First-principles data

According to PBEsol at r2SCAN's lattice, the Li_i defect in quartz (SiO2) (P3221) (charge +1, C2 symmetry, local vibrational mode: the only one, mostly of atoms other than the defect's Li, in a phonon gap) (remark: its lab check passed, but had no case like this) has a wave number within the harmonic approximation of 964 cm⁻¹.